Calculated properties

| formula | symmetry | system | theory | remark | result |
|---|---|---|---|---|---|
| the reaction CH2NH2* → CH2* + NH2* on Si-terminated PtSi(011) (axes b < a < c) | - | - | optB88-vdW//rev-vdW-DF2 | the same calculation in rev-vdW-DF2 missed its lab check | transition-state energy relative to the adsorbed reactant 0.69 eV |
| Ru(0001) (clean surface) | - | reaction Ru(PhEt)(Et-chd) → Ru(PhEt)* + Et-chd* (Ru(PhEt)(Et-chd) = (1-ethyl-1,4-cyclohexadiene)(ethylbenzene)ruthenium) at a full inhibitor layer of acetic acid (bound by AcOH → C2H3O2* + ½ H2; 7.6 per nm²), less one molecule per cell,, cell footprint 1.57 nm², gas pressure set to 10 Pa | transition-state theory on r2SCAN+rVV10 | not checked against measurements; a surface atom is drawn up, over an unknown barrier; from a constrained structure, not a true saddle; with estimated vibrations | log10 of the pre-exponential factor for the reaction from the adsorbed state in s⁻¹ at 250 °C 15.0; log10 of the rate constant from the adsorbed state in s⁻¹ at 250 °C -57.7 |
| freestanding (-101)-oriented monoclinic HfO2 (P21/c) thin film with a thickness of 6 cation layers | - | clean surface | HSE06 on r2SCAN+rVV10 geometries | this method missed its lab check; the k-mesh can miss a band edge | mean bulk-based ionization potential (IP) of the top and bottom surfaces 7.49 eV |
| cleavage of the VCl3–CF3 bond in gas-phase V(CF3)Cl3 | - | - | r2SCAN-D4//ωB97X-D3(BJ) | not checked against measurements | ΔE_diss(0 K) 1.81 eV |
| Al5Y3O12 garnet | - | substitutional sodium on the yttrium site | HSE06 hybrid DFT | the host's gap may be too narrow | charge-state transition level (-/2-) referenced to the VBM 1.36 eV; charge-state transition level (-/2-) under the CBM 4.94 eV |
| gaseous MoCp2(OMe) | - | name: bis(cyclopentadienyl)(methoxo)molybdenum | ωB97M-V without VV10//ωB97X-D3(BJ) | not checked against measurements | orientationally averaged static electronic polarizability 23.2 Å3 |
| non-crystalline In–Ga–Zn oxide with [In]:[Ga]:[Zn] = 1:2:1 | - | O atom (bonded to 3 Ga; 2.62 Å from the defect) at interstitial H (charge +1; as a hydroxyl; nearest metals Ga at 2.4 Å, Ga at 2.4 Å, Zn at 2.4 Å, Ga at 2.7 Å and Zn at 2.8 Å) | r2SCAN meta-GGA | not checked against measurements; a learned potential made the glass; without the cell's charged background, about 0.2 eV higher per unit of positive charge; with the core hole its sign may differ | initial-state O 1s core-level binding energy shift relative to the O average in the defect-free film 0.03 eV; defect-induced initial-state shift in the O 1s binding energy of the same atom 0.06 eV |
| non-crystalline Ru72B28 | - | nspin = 1, connectivity from covalent radii with 0.45 Å tolerance on their sum | r2SCAN meta-GGA | a learned potential made the glass | mean number of B nearest neighbors per B atom 0.38; average coordination number of B by Ru 7.08; average coordination number of Ru by B 2.72; mean number of Ru nearest neighbors per Ru atom 10.45 |
| ZrHfO4 | Pc, #7 | interstitial platinum atom, alloy with ordered site occupancies, in the most stable geometry found along its diffusion pathway | HSE06 hybrid DFT | a rival form or path lies close; not checked against measurements | relaxation volume for q = +2, EF at the VBM 22.4 Å3; defect relaxation volume in charge state +2 at EF = E_CBM 25.9 Å3 |
| Ga dangling bond back-bonded to three N atoms near the interface of SiO2 on the polar faces of GaN | - | 0.7 Å into the GaN from interface 1, the Ga face, (0001), of GaN against SiO2, total charge 0, reaction: Ga-H + H2O → Ga-OH + H2 | HSE06 + transition-state theory with a kT/h prefactor | one path at one site in one model; the molecule starts bonded to another atom; an end point may not be fully relaxed; more than one step, with one saddle converged; not checked against measurements | decadic logarithm of the forward rate constant in 1/s, corrected for zero-point energy, at 125 °C -20.7; decadic logarithm of the forward rate constant in 1/s, corrected for zero-point energy, at 400 °C -6.7 |
| Ru adatom at a close-packed Rh(100) step | - | - | transition-state theory on PBEsol | the same calculation in r2SCAN+rVV10 missed its lab check on barriers; functionals disagree on its spin | rate constant k(25 °C) per path for descent of the step by hopping 3.1e-15 s⁻¹; rate constant k(100 °C) per path for descent of the step by hopping 8.3e-10 s⁻¹; rate constant k(250 °C) per path for descent of the step by hopping 0.0013 s⁻¹; rate constant k(400 °C) per path for descent of the step by hopping 3.4 s⁻¹ |
| the (305)[010] symmetric tilt grain boundary in C11b WSi2 | - | - | RPBE | not checked against measurements; a lower structure may exist | W_sep (work of separation) 3.03 J/m² |
| gas-phase reaction ZnCl2(OH2) → ZnCl2 + H2O | - | - | ωB97M(2)//PBE0-D3(BJ) | not checked against measurements | ΔH_diss(298 K) of the bond 54.3 kJ mol⁻¹ |
| beta-Ga2O3 | - | nitrogen-vacancy pair (N_{O}–V_{O}), charge-state-specific ground-state geometry | HSE06 hybrid DFT | not checked against measurements | ΔE^f (q = +1, EF = Ev, hydrostatic, ΔV/V0 = -1.5%) 120 meV; ΔE^f (q = +1, EF = Ev, hydrostatic, ΔV/V0 = +1.5%) -128 meV; strain-induced shift in formation energy under -2% in-plane biaxial strain on (001), q = +1, EF = E_VBM 99 meV; strain-induced shift in formation energy under +2% in-plane biaxial strain on (001), q = +1, EF = E_VBM -82 meV; strain-induced shift in formation energy for charge state q = +1 with EF at the valence band maximum, uniaxial stress along [100], ε = -1% 2 meV; strain-induced shift in formation energy for charge state q = +1 with EF at the valence band maximum, uniaxial stress along [100], ε = +1% -4 meV |
| gas-phase dissociative ionization e⁻ + Si(NEtMe)(OMe)3 → Si(NEtMe)(OMe)2⁺ + OCH3 + 2 e⁻ | - | - | ωB97M-V//ωB97X-D3(BJ) | not checked against measurements | 0 K thermochemical limit for the reaction 10.75 eV |
| NH3* + O* → NH2* + OH* on the Si-terminated (10-11) surface of hexagonal MoSi2 | - | - | harmonic transition-state theory on rev-vdW-DF2 | this method missed its lab check on barriers; a lower minimum lies just before the saddle | log10 k_fwd (s⁻¹ per site, unit coverages) at 200 °C 13.0; log10 k_fwd (s⁻¹ per site, unit coverages) at 300 °C 13.1; log10 k_fwd (s⁻¹ per site, unit coverages) at 400 °C 13.1 |
| C5H9NO4 molecule in water | - | singlet, protonated at amine N and carboxyl O; ligand, in any protonation state: L-glutamate | B3LYP-D4/C-PCM with no outer waters | - | bond distance d(O–H) for the H with the most positive atomic charge 0.977 Å; zero-point vibrational energy (ZPVE) 400.9 kJ mol⁻¹ |
| the gas-phase reaction Zn(acac)2(py) → Zn(acac)2 + pyridine | - | acac: acetylacetonato, py: pyridine | a collision-limit estimate on PBE0-D3(BJ) | not checked against measurements; at the collision or kT/h limit | log10(k∞,max/s⁻¹) at 200 °C 13.0 |
| fluorinated bixbyite In2O3(111), with 3.4 F per nm² | - | reaction In(Me2amd)3* → In vacancy + In(Me2amd)3(g) (Me2amd = N,N'-dimethylacetamidinate) at a top In atom (originally bonded to 3 O and 3 F), 1.78 nm² cell | RPBE//r2SCAN+rVV10 | not checked against measurements; a state may be metastable | E_des of the etch product -1.17 eV |
| neutral loss of Br from rearranged gaseous PbBr3⁺ yielding the fragment ion PbBr2⁺ | - | - | ωB97M-V//ωB97X-D3(BJ) | not checked against measurements | 0 K dissociation energy 1.73 eV |
| polar orthorhombic (Pca21) ZrO2 with La on 12.5% of the cation sites, Ti on 6.25% of the cation sites and compensating vacancies on 3.12% of the O sites | - | stress-free, one quasi-random Zr26La4Ti2O62 cell, single domain, axis 1 the long one and 3 along the polarization as counted from fluorite | r2SCAN meta-GGA | not checked against measurements; the polar phase is strongly distorted | second-order elastic constant C44 41 GPa; second-order elastic constant C55 48 GPa; second-order elastic constant C66 62 GPa |
| perovskite-phase BaTiO3 with Ca occupying 4 of the Ba sites in 8 formula units | - | single quasi-random supercell, zero stress | DFT-LDA | not checked against measurements; the perovskite cell's tilts and polarity may come from its cation order | energy of formation from the perovskites, 0.5 BaTiO3 + 0.5 CaTiO3 178.5 meV per formula unit |
| m-ZrO2 | - | interstitial zinc atom, chemical potentials referenced to the elemental phases | HSE06 hybrid DFT | a lower state may be missing; not checked against measurements | defect formation energy with EF halfway between the VBM and CBM 1.36 eV; most stable charge state with the Fermi level at midgap 2 e; defect formation energy at the valence band maximum (q = +2) -3.91 eV; defect formation energy at the valence band maximum (q = 0) 4.56 eV |
| α-quartz SiO2 | P3221, #154 | substitutional nitrogen on the oxygen site, charge 0, spin 1/2, about C1 symmetry, nucleus: O with 2 Si at 1.61 Å, 2.69 Å from the atom with the most spin, the higher in isotropic coupling's size of 2 such | HSE06 hybrid DFT | - | smallest-magnitude principal value of the ¹⁷O hyperfine tensor 2.92 MHz; intermediate-magnitude principal value of the ¹⁷O hyperfine tensor 2.97 MHz; ¹⁷O principal hyperfine coupling constant (largest in magnitude) -15.7 MHz; A_iso^core(¹⁷O) 4.91 MHz |
| GaN(0001) (initially 0.75 ML OH + 0.25 ML H2O filling the Ga top sites) with 5.7 Cl atoms per nm² in place of OH | - | reaction OH(surface) + 1/2 Cl2(g) → Cl(surface) + 1/2 O2(g) + 1/2 H2(g), 1.05 nm² supercell | HSE06//r2SCAN+rVV10 | not checked against measurements; a rebuilt layer, which a real surface needn't reach; the polar slab has an unscreened field; the starting surface has a lower form | average ΔE of reaction over the coverage range from zero to the present coverage 1.17 eV |
| [Cd(OH)4]²⁻ anion in water | - | tetrahedral, spin multiplicity 1 | B3LYP-D4/C-PCM with 12 explicit outer waters | - | d_avg(Cd–OH) 2.211 Å; average number of hydrogen bonds donated to outer-sphere water molecules 2.5; ⟨nHB⟩ accepted from outer-shell waters 8 |
| [HfF3(OH)2(H2O)]⁻(aq) → [HfF3(OH)2]⁻(aq) step (octahedral → TBP, both in the singlet state) | - | water in the balanced reaction taken as liquid | ωB97M-V/SMD//B3LYP-D4 with no outer waters | not checked against measurements | standard Gibbs free energy change at 25 °C 18.2 kJ mol⁻¹ |
| adsorbate-free Ag(111) surface | - | ordered monolayer of the phosphonic acid C10H6F17O3P (R-PO(OH)2 → RPO3H* + ½ H2, R = 1H,1H,2H,2H-perfluorodecyl), 3.47 molecules per square nanometre, with 1 in the computational cell | optB88-vdW on rev-vdW-DF2 geometries | this kind of calculation missed its lab check; such changes were mostly too negative; noisy by about 0.05 eV | work function shift relative to the uncoated surface 1.22 eV |
| Sn6Au4K | Fddd, #70 | crystal structure from r²SCAN, cell edges a, b, c in order of increasing length | r2SCAN + SOC + Boltzmann transport with a constant relaxation time | the same calculation in r2SCAN missed its lab check on Hall coefficients for a constant mean free path; so anisotropic that a polycrystal's value can lie far from the mean | normal Hall coefficient at 295 K (low field along a, negative for n-type conduction) 8.63 ×10⁻¹⁰ m³/C; 295 K ordinary Hall coeff. (low field, B along b, − for electrons, + for holes) 13.8 ×10⁻¹⁰ m³/C; weak-field ordinary Hall constant at 295 K for a c-axis field (positive if hole-like) 1.36 ×10⁻¹⁰ m³/C; ordinary ⟨RH⟩ (295 K, B → 0, orientation average) 7.93 ×10⁻¹⁰ m³/C |
| TaC | Fm-3m, #225 | interstitial fluorine atom, F pushes one C aside and takes its lattice position, F2 atmosphere at 1 bar, barring compound formation | PBEsol on rescaled r2SCAN geometries | not checked against measurements | log₁₀ ceq (dissolved F atoms per host atom, T = 100 °C) -42.4; log₁₀ ceq (dissolved F atoms per host atom, T = 400 °C) -24.9; log₁₀ ceq (dissolved F atoms per host atom, T = 800 °C) -16.7 |
| Mg2Ni3P | R-3m | (10-10) top surface, current in that plane and perpendicular to [-12-10], single crystal with fully diffuse surfaces | r2SCAN + a Boltzmann size-effect model | not checked against measurements; its bulk resistivity comes from a calculation that missed its lab check | thin-film resistivity at 295 K and 5 nm thickness 14.1 micro-ohm cm; thin-film resistivity at 295 K and 10 nm thickness 11.6 micro-ohm cm; thin-film resistivity at 295 K and 20 nm thickness 10.5 micro-ohm cm |
| an N vacancy near the interface of amorphous Al2O3 on amorphous Si3N4 | - | 0.2 Å into the amorphous Si3N4 from interface 2, at a site bonded to 2 Al + 2 Si | TASK | one site in one model; the same calculation in HSE06 missed its lab check | effective correlation energy U for defect charge q = 0 0.49 eV |